First-principles data

HSE06 on r2SCAN geometries gives an O atom (bonded to 3 In and 1 Ga; 3.11 Å from the defect) at an O vacancy (charge +2; the missing O was bonded to 2 In and 2 Zn; nearest metals Zn at 2.1 Å, In at 2.3 Å, In at 2.4 Å, Zn at 2.6 Å and Ga at 3.2 Å) in a-InGaZnO₄ (remark: such values missed their lab check; a learned potential made the glass) a C_Q(¹⁷O) of 2.28 MHz.

LAK on r2SCAN geometries gives an O atom (bonded to 2 In and 2 Zn; 1.68 Å from the defect) at interstitial H (charge +1; as a hydroxyl; nearest metals In at 2.6 Å, Zn at 2.6 Å, In at 2.7 Å, In at 2.9 Å and In at 3.0 Å) in amorphous In-Zn-O with In:Zn = 1:1 (remark: such values missed their lab check; a learned potential made the glass; includes a lasting rearrangement of the glass) a C_Q(¹⁷O) of -2.80 MHz.

r2SCAN predicts that an O atom (bonded to 1 In and 3 Zn at 1.91 to 2.22 Å) in amorphous In-Ga-Zn oxide (In:Ga:Zn = 3:1:2) (defect-free, quenched sample 6) (remark: such values missed their lab check; a learned potential made the glass) has a C_Q(¹⁷O) of 4.33 MHz and a quadrupolar asymmetry parameter η_Q of 0.81.

r2SCAN predicts that an O atom (bonded to 3 In and 1 Ga; to 2 In and 1 Ga without the defect; 3.56 Å from the defect) at an O vacancy (charge +2; the missing O was bonded to 2 In, 1 Ga and 1 Zn; nearest metals Zn at 2.0 Å, In at 2.2 Å, Ga at 2.3 Å, In at 2.6 Å and Zn at 3.1 Å) in amorphous indium gallium zinc oxide with an atomic ratio of In:Ga:Zn = 4:2:3 (remark: such values missed their lab check; a learned potential made the glass) has a C_Q(¹⁷O) of 2.21 MHz and a quadrupolar asymmetry parameter η_Q of 0.58.

HSE06 on r2SCAN geometries gives an O atom (bonded to 3 In and 1 Ga; 3.93 Å from the defect) at interstitial H (charge +1; as a hydroxyl; nearest metals In at 2.6 Å, In at 2.6 Å, Ga at 2.8 Å, In at 2.8 Å and In at 3.2 Å) in amorphous In-Ga-O with In:Ga = 3:1 (remark: such values missed their lab check; a learned potential made the glass; includes a lasting rearrangement of the glass) a C_Q(¹⁷O) of 2.05 MHz.

r2SCAN with semicore states predicts that an O atom (bonded to 3 In and 1 Zn at 1.94 to 2.22 Å) in amorphous indium gallium zinc oxide with an atomic ratio of In:Ga:Zn = 10:1:1 (defect-free, melt-quenched sample 2) (remark: such values missed their lab check; a learned potential made the glass) has a C_Q(¹⁷O) of -2.18 MHz.

LAK on r2SCAN geometries gives an O atom (bonded to 2 In, 1 Ga and 1 Zn at 1.95 to 2.24 Å) in amorphous In-Ga-Zn oxide (In:Ga:Zn = 1:3:6) (defect-free, quenched sample 4) (remark: such values missed their lab check; a learned potential made the glass) a C_Q(¹⁷O) of 2.22 MHz.

HSE06 on r2SCAN geometries predicts that an O atom (bonded to 1 In and 3 Zn; 3.13 Å from the defect) at an O vacancy holding two H (charge +2; as one H on metal and a hydroxyl; the missing O was bonded to 1 In, 1 Ga and 1 Zn; nearest metals Zn at 1.7 Å, Ga at 2.0 Å, In at 2.8 Å, Zn at 3.3 Å and Zn at 3.3 Å) in amorphous indium gallium zinc oxide with an atomic ratio of In:Ga:Zn = 5:1:6 (remark: such values missed their lab check; a learned potential made the glass) has a C_Q(¹⁷O) of 2.04 MHz.

HSE06 on r2SCAN geometries gives an O atom (bonded to 1 In and 3 Zn; 3.24 Å from the defect) at an O vacancy (charge 0; the missing O was bonded to 1 In and 3 Zn; nearest metals Zn at 1.8 Å, Zn at 1.8 Å, Zn at 1.8 Å, In at 2.2 Å and Zn at 3.1 Å) in amorphous In-Zn-O with In:Zn = 1:3 (remark: such values missed their lab check; a learned potential made the glass; includes a lasting rearrangement of the glass) a C_Q(¹⁷O) of 1.76 MHz.

HSE06 on r2SCAN geometries predicts that an O atom (neighbours Ga at 1.87 Å (which has 4 O), Zn at 1.96 Å (4 O), Zn at 1.99 Å (4 O), Zn at 2.12 Å (4 O); 3.94 Å from the defect) at an O vacancy (charge +2; the missing O was bonded to 2 In and 2 Zn; nearest metals In at 2.0 Å, Zn at 2.4 Å, In at 2.5 Å, Zn at 3.2 Å and Zn at 3.3 Å) in amorphous indium gallium zinc oxide with an atomic ratio of In:Ga:Zn = 1:1:2 (remark: such values missed their lab check; a learned potential made the glass; includes a lasting rearrangement of the glass) has a C_Q(¹⁷O) of -2.90 MHz and a quadrupolar asymmetry parameter η_Q of 0.62.

HSE06 on r2SCAN geometries gives an O atom (bonded to 2 In and 2 Ga; 3.28 Å from the defect) at interstitial H (charge +1; as a hydroxyl; nearest metals Ga at 2.3 Å, Ga at 2.5 Å, In at 2.7 Å, In at 3.1 Å and In at 3.3 Å) in amorphous In-Ga-O with In:Ga = 2:1 (remark: such values missed their lab check; a learned potential made the glass; includes a lasting rearrangement of the glass) a C_Q(¹⁷O) of 2.75 MHz.

HSE06 on r2SCAN geometries gives an O atom (bonded to 3 Ga; 2.40 Å from the defect) (the lower in coupling of 2 such) at an O vacancy holding two H (charge 0; as two H on metals; the missing O was bonded to 4 Ga; nearest metals Ga at 1.8 Å, Ga at 2.1 Å, Ga at 2.2 Å, Ga at 2.3 Å and Ga at 3.2 Å) in a-Ga₂O₃ (remark: such values missed their lab check; a learned potential made the glass) a C_Q(¹⁷O) of -4.82 MHz.

r2SCAN predicts that an O atom (bonded to 1 Ga and 3 Zn; 2.89 Å from the defect) at an O vacancy (charge +2; the missing O was bonded to 1 Ga and 2 Zn; nearest metals Zn at 2.0 Å, Ga at 2.0 Å, Zn at 2.5 Å, Zn at 3.2 Å and Ga at 3.2 Å) in amorphous Ga-Zn-O with Ga:Zn = 1:5 (remark: such values missed their lab check; a learned potential made the glass) has a C_Q(¹⁷O) of -3.08 MHz and a quadrupolar asymmetry parameter η_Q of 0.69.

LAK on r2SCAN geometries gives an O atom (bonded to 1 In and 2 Ga; 3.72 Å from the defect) at an O vacancy holding one H (charge +1; as H on metal; the missing O was bonded to 1 In and 2 Ga; nearest metals Ga at 1.9 Å, In at 2.0 Å, Ga at 2.9 Å, In at 3.1 Å and Zn at 3.3 Å) in amorphous In-Ga-Zn oxide (In:Ga:Zn = 1:2:1) (remark: such values missed their lab check; a learned potential made the glass; includes a lasting rearrangement of the glass) a C_Q(¹⁷O) of 5.57 MHz.

r2SCAN gives an O atom (bonded to 1 In, 1 Ga and 1 Zn; 3.36 Å from the defect) at an O vacancy holding two H (charge +2; as one H on metal and a hydroxyl; the missing O was bonded to 1 In and 2 Zn; nearest metals Zn at 1.9 Å, In at 2.2 Å, Zn at 2.4 Å, In at 3.1 Å and Zn at 3.6 Å) in amorphous indium gallium zinc oxide with an atomic ratio of In:Ga:Zn = 2:1:3 (remark: such values missed their lab check; a learned potential made the glass) a C_Q(¹⁷O) of 4.58 MHz and a quadrupolar asymmetry parameter η_Q of 0.36.

HSE06 on r2SCAN geometries predicts that an O atom (bonded to 1 In and 2 Ga at 1.80 to 2.17 Å) (the lower in coupling of 2 such) in amorphous indium gallium zinc oxide with an atomic ratio of In:Ga:Zn = 2:2:1 (defect-free, melt-quenched sample 3) (remark: such values missed their lab check; a learned potential made the glass; the sign means little, as η is near 1) has a C_Q(¹⁷O) of 4.42 MHz.

LAK on r2SCAN geometries gives an O atom (bonded to 3 In and 1 Zn; 2.60 Å from the defect) at interstitial H (charge +1; as a hydroxyl; nearest metals Ga at 2.3 Å, Zn at 2.7 Å, In at 2.7 Å, Ga at 2.9 Å and In at 2.9 Å) in amorphous In-Ga-Zn oxide (In:Ga:Zn = 1:3:2) (remark: such values missed their lab check; a learned potential made the glass; the sign means little, as η is near 1) a C_Q(¹⁷O) of -1.77 MHz.

r2SCAN gives an O atom (bonded to 1 In and 2 Ga; 3.35 Å from the defect) at an O vacancy (charge +2; the missing O was bonded to 1 In, 1 Ga and 2 Zn; nearest metals Zn at 1.9 Å, Ga at 2.0 Å, In at 2.0 Å, Zn at 2.7 Å and Zn at 3.7 Å) in amorphous indium gallium zinc oxide with an atomic ratio of In:Ga:Zn = 2:1:1 (remark: such values missed their lab check; a learned potential made the glass; includes a lasting rearrangement of the glass) a C_Q(¹⁷O) of 4.96 MHz and a quadrupolar asymmetry parameter η_Q of 0.89.

HSE06 on r2SCAN geometries predicts that an O atom (bonded to 1 In, 1 Ga and 1 Zn at 1.82 to 2.13 Å) in amorphous indium gallium zinc oxide with an atomic ratio of In:Ga:Zn = 3:2:1 (defect-free, melt-quenched sample 2) (remark: such values missed their lab check; a learned potential made the glass) has a C_Q(¹⁷O) of 5.43 MHz.

LAK on r2SCAN geometries gives an O atom (bonded to 4 In; 3.20 Å from the defect) at an O vacancy holding two H (charge +2; as one H on metal and a hydroxyl; the missing O was bonded to 3 In and 1 Zn; nearest metals Zn at 1.9 Å, In at 2.1 Å, In at 2.2 Å, In at 2.4 Å and In at 3.6 Å) in amorphous In-Ga-Zn oxide (In:Ga:Zn = 4:1:1) (remark: such values missed their lab check; a learned potential made the glass) a C_Q(¹⁷O) of -1.02 MHz.

r2SCAN predicts that an O atom (bonded to 3 Ga and 1 Zn; 3.06 Å from the defect) at interstitial H (charge +1; as a hydroxyl; nearest metals Ga at 2.5 Å, In at 2.7 Å, Ga at 2.8 Å, In at 3.1 Å and Ga at 3.2 Å) in amorphous indium gallium zinc oxide with an atomic ratio of In:Ga:Zn = 1:4:1 (remark: such values missed their lab check; a learned potential made the glass) has a C_Q(¹⁷O) of 3.05 MHz and a quadrupolar asymmetry parameter η_Q of 0.42.